DFT results

r2SCAN gives Sr2CuF6 (space group Cmce) a first-order pressure coefficient of the electronic gap of 1.3 meV/GPa, a computed band-gap deformation potential dE_g/d ln V of -0.09 eV, a computed direct-gap volume deformation potential a_V of -0.24 eV, a normalized volume derivative of the magnetic moment, (V/M)(dM/dV) of 0.04 and a hydrostatic bulk modulus of 72.3 GPa. r²SCAN+rVV10 predicts that TmAgTe2 (space group P-421m) (remark: 4f levels left out) has a first-order pressure coefficient of the electronic gap of -22.2 meV/GPa, a computed band-gap deformation potential dE_g/d ln V of 1.12 eV, a computed direct-gap volume deformation potential a_V of 0.75 eV and a hydrostatic bulk modulus of 50.5 GPa. r2SCAN gives KTlMg2F6 (space group P4/mmm) a first-order pressure coefficient of the electronic gap of -9.3 meV/GPa, a computed band-gap deformation potential dE_g/d ln V of 0.74 eV, a computed direct-gap volume deformation potential a_V of 0.71 eV and a hydrostatic bulk modulus of 79.0 GPa. r2SCAN predicts that Ca3CrTa3N8 (space group R-3m) has a first-order pressure coefficient of the electronic gap of -16.7 meV/GPa, a computed band-gap deformation potential dE_g/d ln V of 3.08 eV, a computed direct-gap volume deformation potential a_V of 2.71 eV, a normalized volume derivative of the magnetic moment, (V/M)(dM/dV) of 0.31 and a hydrostatic bulk modulus of 184 GPa. r2SCAN gives K2Cr2O7 (space group C2/c) a first-order pressure coefficient of the electronic gap of -6.7 meV/GPa, a computed band-gap deformation potential dE_g/d ln V of 0.16 eV, a computed direct-gap volume deformation potential a_V of 0.11 eV and a hydrostatic bulk modulus of 23.8 GPa. r²SCAN+rVV10 predicts that C20H14O10Zn (space group P-1) has a first-order pressure coefficient of the electronic gap of -4.0 meV/GPa, a computed band-gap deformation potential dE_g/d ln V of 0.08 eV, a computed direct-gap volume deformation potential a_V of -0.36 eV and a hydrostatic bulk modulus of 19.4 GPa. r²SCAN+rVV10 predicts that CaS2O6 (space group R3) has a first-order pressure coefficient of the electronic gap of -29.7 meV/GPa, a computed band-gap deformation potential dE_g/d ln V of 0.34 eV, a computed direct-gap volume deformation potential a_V of 0.03 eV and a hydrostatic bulk modulus of 11.4 GPa. r²SCAN+U predicts that Bi2FeGaO6 (space group P1) has a first-order pressure coefficient of the electronic gap of -19.4 meV/GPa, a computed band-gap deformation potential dE_g/d ln V of 1.45 eV, a computed direct-gap volume deformation potential a_V of 1.45 eV, a normalized volume derivative of the magnetic moment, (V/M)(dM/dV) of 0.07 and a hydrostatic bulk modulus of 74.8 GPa.